We ran rev-vdW-DF2 on the band of the C-H stretch of CH2 bonded to two C (mixed with the symmetric C-H stretch of CH2 bonded to two C; one mode per cell) at the reacting site after the step O-H* + Ir(EtCp)(cod) → O-Ir(cod)* + EtCpH (cod = 1,5-cyclooctadiene) on SiO2(101) (α-cristobalite, 4.9 single silanols/nm²) (1.6 nm² cell) (remark: the product may have lower forms) and found that its average length of the bonds undergoing the stretching vibration is 1.108 Å.